First-principles data

When a suspended (001)-oriented film, 1.11 nm in thickness, of NiSi [Pnma] (16 atomic layers, both faces Si-terminated and cut 0.59 Å above the next Ni layer, with 5.9 Cl atoms/nm² adsorbed in an ordered layer on the top face, 300 K, current along [010], by projection on atomic spheres) is calculated with DFT (r2SCAN), the fraction of the ballistic conductance carried by layer 6 from the top (Ni) is 8.7 %, the fraction of the ballistic conductance carried by layer 7 from the top (Ni) is 8.8 %, the fraction of the ballistic conductance carried by layer 8 from the top (Si) is 2.2 %, the fraction of the ballistic conductance carried by layer 9 from the top (Si) is 2.0 %, the fraction of the ballistic conductance carried by layer 10 from the top (Ni) is 9.4 % and the fraction of the ballistic conductance carried by layer 11 from the top (Ni) is 9.0 %.

We ran DFT (r2SCAN) on the F-43m InAs host with tin incorporated at 1.56% of the arsenic lattice positions (2.8×10²⁰ cm⁻³) (periodic array of neutral dopants, at the undoped r2SCAN+rVV10 lattice, no spin-orbit coupling) (remark: not checked against measurements; its carriers are neither clearly free nor bound; the valence band edge is ill-defined) and found that its doping shift ΔE_v of the lowest-energy component of the split VB edge is -0.226 eV, its spectral weight in the lowest-energy level arising from valence band edge splitting is 28 %, its valence band edge shift due to doping (second split component from the bottom) is 0.147 eV and its spectral weight in the next-to-lowest level arising from valence band edge splitting is 71 %.

We ran HISS on As on O's site in alpha-Al2O3 [R-3c] (net spin 1 μB at charge 0 and 0 μB at charge -1) (remark: such values missed their lab check) and found that its lattice relaxation energy in charge state 0, starting from the relaxed structure of charge state -1 is 1.22 eV, its S (q = 0, from the q = -1 geometry) is 17, its effective phonon energy at charge 0, 0/-1 configuration coordinate is 63 meV, its lattice relaxation energy in charge state -1, starting from the relaxed structure of charge state 0 is 1.24 eV, its S (q = -1, from the q = 0 geometry) is 17 and its effective phonon energy at charge -1, 0/-1 configuration coordinate is 64 meV.

We ran ωB97M-V//ωB97X-D3(BJ) on the Ta(CH₃O)₄(HCHO) + CH₄ abstraction channel of the gas-phase Ta(CH₃O)₅ + CH₃ reaction (remark: this method missed its lab check on transition metals' reaction enthalpies) and found that its enthalpy of reaction at 298 K is -48.0 kJ mol⁻¹, its Gibbs free energy change for the reaction at 100 °C and 1 bar is -47.4 kJ mol⁻¹, its Gibbs free energy change for the reaction at 200 °C and 1 bar is -47.1 kJ mol⁻¹, its Gibbs free energy change for the reaction at 300 °C and 1 bar is -46.8 kJ mol⁻¹ and its Gibbs free energy change for the reaction at 400 °C and 1 bar is -46.4 kJ mol⁻¹.

We ran r2SCAN+rVV10 on the reaction O-H* + SiHMe3 → O-SiMe3* + H2 (first ligand exchange) on α-cristobalite SiO2(101) with 4.9 single silanols per nm² (1.63 nm² cell) (remark: charges from the smooth valence density) and found that its transition-state Bader charge of the reacting oxygen atom is -1.52 e and its transition-state Bader charge of the reacting silicon atom is 2.79 e.

We ran DFT (r2SCAN) on a Ga atom (bonded to 5 O at 1.88 to 2.15 Å) in a-In–Ga–Zn–O with cation ratio In:Ga:Zn = 1:4:1 (defect-free, quenched sample 7) (remark: such values missed their lab check; a learned potential made the glass; the sign means little, as η is near 1) and found that its C_Q (e²qQ/h) of ⁷¹Ga is -18.9 MHz and its EFG tensor asymmetry is 0.99.

When the H-transfer step from adsorbed NH₃ to the Rh(100) surface, NH₃* → NH₂* + H* is calculated with harmonic transition-state theory on rev-vdW-DF2 (remark: this method missed its lab check on barriers), the 200 °C forward rate constant, log10(k/s⁻¹) is 3.0, the 300 °C forward rate constant, log10(k/s⁻¹) is 4.5, the 400 °C forward rate constant, log10(k/s⁻¹) is 5.6, the log10 of the reverse rate coefficient in s⁻¹ per surface site at 300 °C, for unit coverages of the reacting species is 3.0 and the base-10 logarithm of the reactive sticking coefficient at 300 °C is -1.0.

We ran r2SCAN+rVV10 on a 6-atom Ir cluster on bare monoclinic ZrO2(-111) (lowest flat-lying form) and found that its d_min(Ir-Ir) in the cluster is 2.33 Å, its nearest-neighbour distance to surface O is 1.91 Å, its Bader charge transfer from the cluster to the support (positive when the cluster loses electrons) is -0.20 e, its μ_spin(cluster), Hirshfeld is 1.9 μ_B and its adhesion energy from a single-point free-cluster reference at the supported geometry (positive if bound) is 8.72 eV.

When a C atom (bonded to H and 2 C, and to W of the surface; C-C 1.44 to 1.45 Å, C-surface W 2.52 Å; one of 2 alike) of intact adsorbed benzaldehyde on bare (110)-oriented tungsten surface (coverage 0.88 per nm²) is calculated with r2SCAN ΔSCF on r2SCAN+rVV10 geometries (remark: its lab check passed, but had no case like this), the E_B(C 1s) (E_F = 0, calibrated to one experimental line) is 284.71 eV.

When Cu on Ga's site next to Si on Ga's site in zinc-blende GaAs [F-43m] (charge -1, Cs symmetry, local vibrational mode: the highest of 3) is calculated with DFT (r2SCAN), the fraction of the mode's kinetic energy localized on the defect's Si atom is 0.82, the fraction of the mode's kinetic energy on one As atom 2.37 Å from the defect Si atom is 0.11, the fraction of the mode's kinetic energy on one As atom 2.40 Å from the defect Si atom is 0.04 and the vibration angle of the defect's Si atom from a ⟨111⟩ direction is 17 °.

We ran binary-encounter-Bethe (BEB) theory on G0W0 levels//ωB97X-D3(BJ) on gaseous TaHCl4 (name: tetrachlorohydridotantalum) (remark: not checked against measurements) and found that its ⟨σ_ion v⟩ for Maxwellian electrons at kT_e = 2 eV is 3e-16 m³/s, its ⟨σ_ion v⟩ for Maxwellian electrons at kT_e = 3 eV is 3.1e-15 m³/s, its ⟨σ_ion v⟩ for Maxwellian electrons at kT_e = 5 eV is 2.3e-14 m³/s and its ⟨σ_ion v⟩ for Maxwellian electrons at kT_e = 10 eV is 1.3e-13 m³/s.

We ran RPBE//r2SCAN+rVV10 on the reaction Fe(CO)5 → Fe(CO)4* + CO (neutral ligand's displacement) on hydroxylated m-HfO₂(1̄11) (2.3 terminal OH nm⁻², 2.3 bridging OH nm⁻²) (1.31 nm² cell) (remark: not checked against measurements) and found that its activation barrier relative to the adsorbed state is 1.51 eV, its apparent activation energy (TS relative to the separated reactants) is 2.03 eV, its E_a,rev (from adsorbed products) is 0.11 eV and its overall reaction barrier, maximum energy rise from any state to a subsequent state, including product desorption is 2.03 eV.

When an indium–zinc defect pair (In_Ga–Zn_Ga) in β-Ga₂O₃ [C2/m] (charge -1, on the Ga site with 6 O at 1.94 to 2.07 Å, atom: In with 6 O at 2.09 to 2.21 Å, part of the defect) is calculated with HSE06 ΔSCF on r2SCAN geometries (remark: such values missed their lab check, which had only other elements), the In 3d binding energy minus that of indium substituting for gallium in charge state 0 is -0.46 eV.

We ran hybrid DFT (HSE06) on Fe on Ga's site next to interstitial F in wurtzite GaN [P63mc] (charge -1, spin 5/2, about Cs symmetry, nucleus: N with 3 Ga at 1.94 to 1.95 Å and 1 Fe at 1.98 Å, 1.98 Å from the atom with the most spin) and found that its integrated p spin density inside the atomic PAW sphere is 0.074 electrons.

When randomly placed Ar atoms on Si sites in TiSi2 [Fddd] (6.2 per 100 lattice sites, or 9% of the Si sites) is calculated with DFT (PBEsol) (remark: many defects may have changed form on relaxing), the density ρ is 4.04 g/cc and the ΔV/V_0 vs. the defect-free crystal with equal site count (uncertainty ≥ 0.5 percentage points) is 5.5 %.

We ran hybrid DFT (HSE06) on zirconium at a substitutional site (Zr_C) in C [Fd3̄m] (charge -1, spin 1/2, about D2d symmetry, nucleus: C with 4 C at 1.49 to 1.57 Å, 2.58 Å from the atom with the most spin, mean of 4 alike) and found that its ¹³C hyperfine tensor eigenvalue with the smallest absolute value is -0.99 MHz, its A(¹³C) principal value (second largest in magnitude) is -2.36 MHz, its ¹³C hyperfine tensor eigenvalue with the largest absolute value is -3.30 MHz and its core polarisation term of the ¹³C isotropic HFCC is -0.10 MHz.

We ran LAK on r2SCAN geometries on an O atom (bonded to 2 In and 2 Zn; 3.62 Å from the defect) at an O vacancy (charge +2; the missing O was bonded to 3 In; nearest metals In at 2.5 Å, In at 2.6 Å, In at 3.0 Å, Zn at 3.2 Å and Zn at 3.4 Å) in amorphous In-Ga-Zn oxide (In:Ga:Zn = 3:1:2) (remark: such values missed their lab check; a learned potential made the glass) and found that its ¹⁷O quadrupolar coupling constant C_Q is -2.21 MHz.

We ran rev-vdW-DF2//r2SCAN+rVV10 on the reaction AlCl3(g) → AlCl2* + Cl* (dissociative adsorption; AlCl2 goes to the N rest atom and Cl to the Al adatom) at an adatom and the nearest rest atom (bare Al and bare N) on clean AlN(0001̄) slab with Al adatoms in 2×2 periodicity (1.00 nm² cell) (remark: not checked against measurements) and found that its adsorption energy prior to reaction (negative values indicate binding) is -5.04 eV and its reaction energy relative to the separated reactants is -5.71 eV.

We ran HSE06 on r2SCAN geometries on the F-43m InSb host with thallium incorporated at 3.12% of the indium lattice positions (4.5×10²⁰ cm⁻³) (periodic array of neutral dopants, at the undoped r2SCAN+rVV10 lattice, no spin-orbit coupling) (remark: not checked against measurements) and found that its host-band free-carrier count per dopant is 0.00, its calculated band gap of the pristine host is 0.317 eV and its calculated bandgap from the top of the filled bands to the bottom of the empty bands in the doped cell, on the sampled k-mesh is 0.261 eV.

We ran DFT (PBEsol) on a single Ta adatom on Pd(111) and found that its nearest-neighbor Pd distance at the saddle point of the minimum-barrier hop is 2.28 Å, its height above the topmost atom of the clean surface at the saddle point of the lowest-barrier hop is 1.54 Å, its Bader charge at the saddle point for the most favorable hop is 1.19 e and its abs(m_s) of the adatom from Hirshfeld partitioning, saddle point of the lowest-barrier hop is 0.00 μ_B.

When an N vacancy with added H near the interface of HfO2 on GaN(0001) (1.5 Å into the GaN from interface 1, the Ga face, (0001), of GaN against HfO2) is calculated with hybrid DFT (HSE06) (remark: one site in one model; a metastable level; the passivant doesn't stay bonded at the defect; includes a wider rearrangement of the stack; its depth differs with its charge; this method missed its lab check), the thermodynamic charge transition level ε(+4/+3) referenced to the GaN valence band maximum is 3.09 eV and the thermodynamic charge transition level ε(+3/+2) referenced to the GaN valence band maximum is 1.23 eV.

We ran r2SCAN on HSE06 geometries on gold incorporated on the hafnium sublattice (Au_Hf) in HfZrO₄ [Pc] (polar orthorhombic phase, Hf and Zr in alternate (001) planes, charge 0, spin 1/2, about C1 symmetry, nucleus: Au with 5 O at 2.00 to 2.20 Å, part of the defect, 2.2 Å from the atom with the most spin) and found that its Voronoi spin population of the atom is 0.343 electrons.

When an ordered monolayer of the sulfonic acid C6H6O3S (R-SO3H → RSO3* + ½ H2, R = phenyl) on bare (111)-oriented platinum surface (3.75 molecules per nm², 1 per cell) is calculated with BEEF-vdW on rev-vdW-DF2 geometries (remark: not checked against measurements), the bare-substrate work function is 5.93 eV.

When Zn₂SnO₄ (P₄₁₂₂) with Sb at 1.5×10²¹ cm⁻³ on 12.5% of Sn sites (periodic array of neutral dopants, at the undoped r2SCAN lattice, no spin-orbit coupling) is calculated with TASK on r2SCAN geometries (remark: not checked against measurements), the calculated band gap of the pristine host is 2.892 eV.

We ran HISS on an arsenic–zinc defect pair (As_Si–Zn_Si) in c-Si (net spin 1 μB at charge 0 and 0 μB at charge -1) and found that its mass-weighted displacement ΔQ between charge states 0 and -1 is 1.49 amu^½ Å and its maximum atomic displacement between charge states 0 and -1 is 0.10 Å.

We ran DFT (PBEsol) on the band of the symmetric N-H stretch of NH2 bonded to Si (one mode per cell) at the reacting site after the step N-H* + Hf(NMe2)4 → N-Hf(NMe2)3* + HNMe2 on β-Si₃N₄(101̄0) with 4.5 NH₂/nm² and 4.5 NH/nm² (1.3 nm² cell) (remark: such values missed their lab check in r2SCAN+rVV10; the product may have lower forms) and found that its harmonic vibrational frequency is 3418 cm⁻¹.

When the Rh(111)/Pca2_1-Hf₀.₅Zr₀.₅O₂(111)/Rh(111) junction in short circuit (6 cation planes thick, ordered alloy, fcc Rh strained to fit the film, abrupt single-domain model, polarization counted from cubic fluorite, with 1/2 O added and 1/2 H added for each outermost cation at its top interface, polarized toward the top interface) is calculated with HSE06 band edges on the r2SCAN+rVV10 line-up (remark: this method missed its lab check), the conduction-band offset from the electrode Fermi level (P away from the interface) is 2.57 eV, the φ_Bn at the interface where P points from the film into the electrode is 2.97 eV, the hole barrier height for polarization directed away from the interface is 3.18 eV and the E_F − E_V at the interface that the polarisation points towards is 2.78 eV.

When a Cl atom (bonded to Ta of the surface; one of 3 alike) of reacted SnCl4 (split into Cl2Sn (on Ta) and 2 × Cl (on Ta)) on bare cubic TaN(100), distorted (coverage 0.65 per nm²) is calculated with r2SCAN ΔSCF on r2SCAN+rVV10 geometries (remark: its lab check passed, but had no case like this; the thin slab distorts; the surface is metastable, as it has a lower form; the slab is probably too thin, so it may be 0.4 eV off; other products may be lower), the E_B(Cl 2p3/2) (E_F = 0, calibrated to one experimental line) is 198.55 eV.

We ran PBE0-D3(BJ)/SMD//B3LYP-D4 on the aqueous cleavage of the Si-O bond of Si(OH)3-OAs(OH)2 (a cluster model of arsenic-doped oxide) by HF with H3PO4 (3 further explicit waters, etchant at 1 mol/L, its parts already together, associative path) (remark: this method missed its lab check) and found that its ΔG_PC relative to isolated reactants (T = 25 °C) is -13.5 kJ mol⁻¹.

When a gallium–oxygen defect pair (Ga_Zn–Oᵢ) in InGaZnO₄ [P2/m] (with its cations ordered, net spin 0 μB at charge +1 and 1 μB at charge 0, in a metastable form at charge +1) is calculated with DFT (r2SCAN) (remark: one charge is never the lowest (negative U); the pair isn't bound at some charges; one vibration describes it poorly; from an extrapolated curve; such barriers missed their lab check, and real ones can be far lower), the ΔE_b for electron capture, q = +1 (classical, from potential energy curves along the configuration coordinate) is 0.64 eV.

When a top Ga atom (originally bonded to 5 F) carrying 2 Br (the surface has 2 F fewer) on GaF3(01-12) at its fivefold site (2.01 nm² cell) is calculated with r2SCAN+rVV10 (remark: a state may be metastable), the Bader atomic charge of Ga is 2.02 e, the total ligand charge from Bader analysis is -0.87 e, the outward displacement of the Ga atom is 0.25 Å, the shortest Ga–surface bond length is 1.87 Å and the remaining back-bond count of the Ga atom to the surface is 4.

When the reaction NH3 → NH2* + H* (dissociative adsorption) on clean anatase TiO₂(101) (1.16 nm² cell) is calculated with transition-state theory on r2SCAN+rVV10 (remark: this method missed its lab check on barriers), the log10 of the pseudo-first-order rate constant (s⁻¹) for reaction of a free site with the gas at 1 Torr and 400 °C is 2.5, the common logarithm of the rate coefficient in s⁻¹ for reaction from the adsorbed state at T = 100 °C is -3.7, the common logarithm of the rate coefficient in s⁻¹ for reaction from the adsorbed state at T = 200 °C is -0.4, the common logarithm of the rate coefficient in s⁻¹ for reaction from the adsorbed state at T = 300 °C is 1.8 and the common logarithm of the rate coefficient in s⁻¹ for reaction from the adsorbed state at T = 400 °C is 3.3.